| Compound | Case | Functional | Remark | E − E(O on surface) [eV] |
|---|---|---|---|---|
| interstitial O in the Rh(111) subsurface | the most weakly bound atom of an adsorbed layer of 10.6 O atoms/nm² (6 per cell), with the others left on the surface, most stable site up to 2.15 Å deep | r2SCAN+rVV10 on rescaled rev-vdW-DF2 geometries | the same calculation in rev-vdW-DF2 missed its lab check on pure metals; the slab may have a lower magnetic state | 1.66 |